Simulation summary

Calculations on the (10-10) surface of H4NF (P63mc) (11.3 Å film) with DFT-r2SCAN yield an electron affinity χ of 0.7 eV. Calculations on the (10-10) surface of Ga5AlN6 (P31m) (9.6 Å film) with DFT-r2SCAN yield an electron affinity χ of 3.8 eV.